We ran MACE-MPA-0 (machine-learned potential) on Ba2BiTaO6 (space group R-3) and found that its energy relative to the Pmm2 structure is -86.65 meV/atom.